Task: estimate the DFT-r2SCAN result for Fe4Co2SiGe (P-4m2, tetragonal) ((1+1) SL).
Answer: average volume per atom 11 Å3/atom